monoclinic Pb2SeS3 in Pm / DFT-r2SCAN / orientationally averaged effective hole mass (harmonic average): 0.379 mₑ / maximum phonon frequency at Γ (simulation cell): 482.6 1/cm
orthorhombic FeB2 in Pmmn / PET-OMat-S (machine-learned potential) (remark: without LO-TO splitting) / highest Γ-point phonon frequency: 887 1/cm
rhombohedral MnMgC2O6 in R-3 / HISS / calculated band gap: 6.66 eV
orthorhombic SrLaIr4Ge4 in Cmmm / vdW-DF-C09 / volume: 18.6 Å^3/atom